DFT results

1. C54 TiSi₂(001)/3C-SiC(111) (Si-terminated) coincidence interface with Co at a substitutional Ti site, substituting on the most open Ti site, one solute atom per 0.59 nm², matched at 3:7 surface cells, rotated by 10.7°, SiC strained by 1.6% and 1%, with a the shortest axis and c the longest: r2SCAN meta-GGA (remark: not checked against measurements; an idealized interface, with no sites tried inside the SiC) energy change on moving the solute from a substitutional site in bulk TiSi₂ to the segregation site 0.54 eV
2. manganese substituted on a Si site at the CSL interface between C54-type TiSi₂(001) and Ta-terminated WC-type TaN(0001), 1 solute atom/1.38 nm², supercell matching 7:19 surface cells, rotation θ = 4.2°, ε(TaN) = -1.2%, -1.8%, with a < b < c: DFT (PBEsol) (remark: not checked against measurements; an idealized interface, with no sites tried inside the TaN; may depend strongly on the coverage; the solute relaxes over 1 Å off that site) energy change on moving the solute from a substitutional site in bulk TiSi₂ to the most stable segregation site -1.92 eV
3. P substituting for Si at the coincidence interface of C54 TiSi2(001) with bcc Ta(110), one solute atom per 1.18 nm², matched at 6:15 surface cells, rotated by 10.7°, Ta strained by 1.6% and 0.2%, with a the shortest axis and c the longest: r2SCAN meta-GGA (remark: not checked against measurements; an idealized interface, with no sites tried inside the Ta) energy change on moving the solute from a substitutional site in bulk TiSi₂ to the most stable segregation site -0.32 eV
4. Mn in place of Ti at the coincidence-lattice heterointerface of C54 TiSi₂(001) and a graphene bilayer, 0.59 nm² of interface per solute atom, supercell of 1:4 surface unit cells, rotated 0.1°, graphene strain -2.8% and -3.4%, cell setting with a shortest and c longest: rev-vdW-DF2 (remark: not checked against measurements; an idealized interface, with no sites tried inside the graphene) energy change on moving the solute from a substitutional site in bulk TiSi₂ to the most stable segregation site -0.40 eV